{"compound": "MgSnCSe", "space_group": "R3m", "system": "-2.4% uniaxial strain along [11-20]", "method": "rSCAN", "energy relative to the unstrained cell [meV/atom]": 3.361, "uniaxial stress, positive in tension [GPa]": -2.125}
{"compound": "Ag3Zn3Ge2", "space_group": "Pmm2", "system": "+2.4% biaxial strain in the (001) plane", "method": "PET-OMAD-S (machine-learned potential)", "energy relative to the unstrained cell [meV/atom]": 5.044, "mean in-plane stress, positive in tension [GPa]": 2.043}